4H-SiC in P63mc, B on C's site next to a vacancy of C, 4H polytype, charge 0, spin 1/2, on the quasi-cubic site of C and the quasi-cubic site of C, about C1 symmetry, nucleus: C with 4 Si at 1.87 to 1.88 Å, 4.87 Å from the atom with the most spin
functional: HSE06
¹³C Fermi contact term a: 21.5 MHz
¹³C anisotropic hyperfine parameter b (A∥ = a + 2b): 3.52 MHz
integrated spin magnetization in the atom's Voronoi volume: 0.037 electrons
s-projected spin magnetization within the atom's PAW sphere: 0.003 electrons
site-projected net spin of p character (PAW sphere): 0.017 electrons